First-principles data

[HSE06-D3(BJ)//r²SCAN+rVV10] amorphous HfO2 with 6.7×10¹⁴ OH/cm², reaction O-H* + Hf(NMe2)4 → O-Hf(NMe2)3* + HNMe2 (Hf(NMe2)4 = tetrakis(dimethylamido)hafnium) at a full inhibitor layer of p-toluidine (bound by toluidine + OH* → C7H8N* + H2O; 4.2 per nm²), less one molecule per cell,, 1.19 nm² of surface per supercell (remark: not checked against measurements; from a constrained structure, not a true saddle; one patch of a glass that a learned potential made): energy of the transition state with respect to the separated reactants = 2.10 eV, activation energy from the adsorbed state = 3.02 eV, inhibitor-induced shift in transition-state energy (inhibited minus uninhibited surface, each at its best site) = 4.16 eV
[rev-vdW-DF2//r²SCAN+rVV10] bare TiN(100), reaction [C2H5O]* + Mo(cht)(CO)3 → [C2H5O]Mo(cht)(CO)2* + CO (Mo(cht)(CO)3 = tricarbonyl(cycloheptatriene)molybdenum) at a full inhibitor layer of ethanol (bound by EtOH → C2H5O* + ½ H2; 6.7 per nm²), 1.78 nm² cell (remark: not checked against measurements; from a constrained structure, not a true saddle): energy of the transition state with respect to the separated reactants = 4.63 eV